Computed values

the reaction Co(tmeda)* → Co(CH3N(CH3)CH2CHN(CH3)CH3)* + H* on Co/Si-terminated CoSi2(110), tmeda: tetramethylethylenediamine
functional: rev-vdW-DF2
remark: this method missed its lab check
E_a from the adsorbed reactant: 0.77 eV

reaction Al(N(CH3)2)(C2H5)2* → Al(N(CH3)2)(C2H5)* + C2H5* on Al-terminated D023-ZrAl3(110)
functional: optB88-vdW//rev-vdW-DF2
remark: the same calculation in rev-vdW-DF2 missed its lab check
E_a from the adsorbed reactant: 0.21 eV
transition-state energy referenced to the vapour-phase reactant: -1.92 eV

splitting of surface-bound SiCl2CH3 into surface-bound SiClCH3 and one chlorine adatom on the nickel/silicon-terminated (010) face of NiSi (b the shortest axis, c the longest)
functional: r2SCAN+rVV10//rev-vdW-DF2
remark: the same calculation in rev-vdW-DF2 missed its lab check
E_a from the adsorbed reactant: 0.38 eV

bond cleavage in N2O* yielding NO* and N* on the (111) facet of Ir after preadsorption of 1.9 C5H4Et per nm², surface cell area 1.61 nm²
functional: r2SCAN+rVV10//rev-vdW-DF2
remark: the same calculation in rev-vdW-DF2 missed its lab check on clean surfaces' barriers
E_a from the adsorbed reactant: 0.72 eV
transition-state energy referenced to the vapour-phase reactant: -0.33 eV